Calculated properties

O vacancy near the interface of monoclinic-phase HfO2(001) on an amorphous SiO2 layer, 1.7 Å into the monoclinic HfO2 from interface 2, total charge +1, reaction: H in the O vacancy → the vacancy + H on a nearby anion by HSE (remark: one path at one site in one model; not checked against measurements) -> forward reaction barrier 2.75 eV, energy of the transition state relative to the final state 0.83 eV, reaction energy (negative = exothermic) 1.91 eV